{"formula": "NH2 adsorbed on silanol-terminated α-cristobalite SiO2(101), 4.9 single (non-geminal) silanols per nm²", "case": "molecular adsorption, coverage 0.61 nm⁻²", "xc": "r2SCAN+rVV10", "shortest hydrogen bond (O-H···N, from the surface's H to the acceptor) [Å]": 1.70, "largest change in N-H bond length on adsorption [Å]": -0.004}